- InGaZnO4 in a low-density amorphous state at 4.75 g/cm³, Zn atom (bonded to 4 O and 1 H; to 4 O without the defect; 2.05 Å from the defect) at interstitial H (charge -1; as H on metal; nearest metals Ga at 1.6 Å, Zn at 2.1 Å, Ga at 3.2 Å, Zn at 3.4 Å and In at 3.7 Å): LAK on r2SCAN geometries (remark: such values missed their lab check; a learned potential made the glass; usually not the lowest form at this charge) quadrupole coupling C_Q of ⁶⁷Zn 36.2 MHz